## InGaZnO$_{4}$ with an amorphous structure, Ga atom (bonded to 4 O at 1.82 to 1.88 Å), pristine structure from quench run 6
r2SCAN with semicore states results
remark: such values missed their lab check; a learned potential made the glass; the sign means little, as η is near 1
quadrupole coupling C_Q of ⁷¹Ga: 14.5 MHz